Ir(111) surface with a 1/4 ML (2×2) oxygen overlayer in fcc hollow sites, surface Ir atom (bonded to H and 9 Ir; 1.2 Å below the adsorbate-free surface's top heavy atom; one of 2 alike) beside intact adsorbed ZrCp(NMe2)3, surface coverage 0.98 nm⁻² | r2SCAN on r2SCAN+rVV10 geometries | Bader charge of Ir (ground state): -0.04 e | Bader charge of Ir (with the core hole, counting its charge): -0.21 e